{"formula": "ordered PdGeSe0.75S0.25", "sg": "P1", "xc": "PBEsol", "volume per atom [A^3/atom]": 18}
{"formula": "Au4LaBa", "case": "(11-20) film, ~7 Å thick, indexed on the ordered crystal's axes, outermost Au replaced by Cu", "xc": "AM05", "density of states N(E) averaged over approximately E_F ± 0.2 eV [states/eV per atom]": 0.568}
{"formula": "(110) In3Hf5 surface", "sg": "P4/mmm", "case": "6.5 Å thin film", "xc": "BLYP", "work function φ [eV]": 3.2}
{"formula": "MoHfSi", "sg": "Pnma", "case": "neutral Mo monovacancy, 24 atoms/cell", "xc": "PBEsol", "density of states N(E) averaged over approximately E_F ± 0.4 eV [states/eV per atom]": 0.422}
{"formula": "Hf2Pt3S7Se3", "case": "sheet", "xc": "PBEsol", "remark": "doubtful", "electron affinity χ [eV]": 4.7}
{"formula": "GaZn2Au2Sc", "sg": "P-3m1", "xc": "PBEsol", "density of states N(E) averaged over approximately E_F ± 0.2 eV [states/eV per atom]": 0.373}
{"formula": "PdCoB2", "sg": "P21/c", "xc": "PBEsol", "volume per atom [A^3/atom]": 9}
{"formula": "ThSb", "sg": "Pm-3m", "xc": "PBEsol", "density of states N(E) averaged over approximately E_F ± 0.2 eV [states/eV per atom]": 0.976, "average Fermi velocity [10⁵ m/s]": 4.105}
{"formula": "Ga5AlAgSr", "sg": "P4mm", "xc": "r²SCAN", "formation energy from the elements [eV atom⁻¹]": -0.3}
{"formula": "Sr2AlGeAs", "sg": "P-1", "xc": "rev-vdW-DF2", "calculated E_LUMO − E_HOMO [eV]": 0.132}
{"formula": "Cs2NaTlF6", "sg": "Fm-3m", "case": "Si substituting for Tl, 1 in 4", "xc": "HSE06", "remark": "doubtful: it includes the strain energy of another functional's geometry", "energy of substitution [eV]": -5.2}
{"formula": "ZrSc3N4", "sg": "Pm-3m", "case": "neutral N vacancy (next to 4 Sc and 2 Zr), 32-atom cell", "xc": "PBEsol", "density of states N(E) averaged over approximately E_F ± 0.4 eV [states/eV per atom]": 0.161}